Simulation summary

## Ni2HfGe2 (space group No. 139)
GGA-PBEsol results
remark: without LO-TO splitting
highest Γ-point phonon frequency: 313 1/cm

## BaThP2O8 (space group No. 15)
HSE results
computed widest band gap in the vicinity of the Fermi level: 7.539 eV
computed E_LUMO − E_HOMO: 7.539 eV

## SrMg2Rh (001) surface (space group No. 63), film 16.0 angstroms in thickness
DFT-LDA results
electronic density of states near the Fermi level (within about 0.2 eV): 0.495 states/eV per atom

## Ti3Mo2Co (space group No. 123), neutral V_Ti defect (14-fold site), 24-atom simulation cell
r²SCAN results
electronic density of states near the Fermi level (within about 0.4 eV): 1.048 states/eV per atom
spin polarisation near the Fermi level: 0.60 %
total spin moment m_s of the cell: 2.549 μB
highest spin magnetic moment among all atomic sites: 1.292 μB

## CuSiO3 (copper metasilicate) (space group No. 51), Mg_Si defect, doped with 25% magnesium
mBJ results
remark: not the ground state
total spin moment m_s of the cell: 2 μB
highest spin magnetic moment among all atomic sites: 0.560 μB

## Zr4P3S (space group No. 166), Ta_Zr defect (next to 6 P), 1/16 substitution
HSE results
remark: doubtful: the cells may differ in a second way, such as a distortion that only some of them made, so their differences needn't come from the stated change
electronic density of states near the Fermi level (within about 0.4 eV): 0.315 states/eV per atom

## NbAlC (space group No. 129), neutral V_Al defect, 48-atom supercell, elemental reference states
r2SCAN+D3(BJ)-ATM results
defect formation energy: 0.40 eV

## SrAgCuGe2 (space group No. 119)
r²SCAN results
electronic density of states near the Fermi level (within about 0.4 eV): 0.319 states/eV per atom

## Mg2NF (001) surface (space group No. 141), film 7.5 angstroms in thickness
GGA-PBEsol results
computed band gap: 1.72 eV

## TiS2I2 (space group No. 2), 2D sheet, layer count 2
r2SCAN+D3(BJ) results
E_vac − E_VBM: 6.08 eV

## NiCo2O4 (nickel cobaltite) (space group No. 141), Au_Ni defect, 1/4 substitution
BEEF-vdW results
remark: doubtful: it includes the strain energy of another functional's geometry
substitution energy E_sub: 2.68 eV

## AuSn2 (space group No. 15)
PET-OMAD-S (machine-learned potential) results
formation enthalpy: -0.13 eV atom⁻¹
measured: AuSn2 (ε, Pbca): formation enthalpy = -42.43 kJ/mol (273 K)

## Sr3Pd4Bi2Sb2 (space group No. 164), In_Bi defect, 1/8 substitution
HSE results
electronic density of states near the Fermi level (within about 0.4 eV): 0.269 states/eV per atom

## Bi2SSe2 (space group No. 160), 2D sheet, layer count 3
r2SCAN+D3(BJ) results
reciprocal of the direction-averaged inverse hole effective mass: 3.775 mₑ

## Ti5Ru6Sb (space group No. 71)
r²SCAN results
average volume per atom: 14.7 A^3/atom

## Co3Si (space group No. 194), vanadium substituting for silicon, 1/6 substitution
GGA-PBEsol results
electronic density of states near the Fermi level (within about 0.4 eV): 1.304 states/eV per atom

## orthorhombic tungsten phosphide (010) surface, film 9.7 angstroms in thickness
rMS-RPBEl results
E_vac − E_F: 4.32 eV

## NbRhP (space group No. 62), neutral P_Nb defect, 24-atom supercell, elemental reference states
MACE-MPA-0 (machine-learned potential) results
defect formation energy: 2.54 eV

## Ag4Al5 (space group No. 2)
HSE12 results
computed band gap: 0.00 eV

## In4Ga2As5Sb (space group No. 3), Zn_In defect, 1/8 substitution
r²SCAN results
substitution energy E_sub: 0.52 eV

## orthorhombic Ti3Sn (110) surface, film 5.0 angstroms in thickness
r2SCAN+D3(BJ)+SOC results
E_vac − E_F: 4.47 eV

## CoPtZn2 (110) surface (space group No. 225), film 10.4 angstroms in thickness
r²SCAN results
electronic density of states near the Fermi level (within about 0.2 eV): 0.434 states/eV per atom
spin polarisation near the Fermi level: -31.03 %
highest spin magnetic moment among all atomic sites: 1.858 μB

## La2RhNiB2N2 (space group P-4m2), Al substituting for B, 12.5% Al
r²SCAN results
electronic density of states near the Fermi level (within about 0.4 eV): 0.306 states/eV per atom

## La4Pd2Ag5 (100) surface (space group No. 10), film 7.4 angstroms in thickness
r2SCAN+SOC results
E_vac − E_F: 3.71 eV

## InFeF3 (space group No. 221), Pb_In defect, 1/8 substitution
r²SCAN results
cell length a: 4.164 Å
average distance from the impurity site to the 12 nearest atoms: 2.777 Å
ΔV_atom/V_atom: 0.858 %

## TiSbSe4 (space group C2/m), sheet, 3 layers
DFT-LDA results
electronic density of states near the Fermi level (within about 0.2 eV): 0.453 states/eV per atom

## Pt7PdGe2Si6 (space group No. 6), neutral V_Ge defect (next to 6 Pt and 2 Si), 32-atom supercell, elemental reference states
HSE results
remark: doubtful: it includes the strain energy of another functional's geometry
defect formation energy: 0.82 eV

## Bi2S3O12 (space group No. 15), Ag_Bi defect, 1/4 substitution
sX-LDA results
computed widest band gap in the vicinity of the Fermi level: 4.556 eV
computed E_LUMO − E_HOMO: 0.509 eV

## MgSc4ZnO8 (space group No. 160), neutral V_O defect (next to 3 Sc and 1 Zn), 28-atom supercell, elemental reference states
r²SCAN results
defect formation energy: 6.27 eV

## ZrRu2Si2 (100) surface (space group No. 139), film 8.1 angstroms in thickness
HSE results
E_vac − E_F: 4.82 eV

## In (space group I4/mmm)
GGA-PBEsol results
electronic density of states near the Fermi level (within about 0.4 eV): 0.486 states/eV per atom

## Mn2GeBr6 (space group No. 12)
r2SCAN+rVV10 results
highest spin magnetic moment among all atomic sites: 4.607 μB